Simulation summary

Sn at the Σ9 (114)[1-10] symmetric tilt grain boundary in fcc Ir, substituting on the most open Ir site, one solute atom per 1.25 nm²
functional: DFT (r2SCAN)
remark: this method missed its lab check
segregation energy relative to a substitutional site in bulk Ir (negative = favorable segregation): -1.09 eV